Computed values

Calculations on LaLuAl2O6 (P4/mmm) with SevenNet-0 (machine-learned potential) yield a ΔEf of -3.25 eV/atom.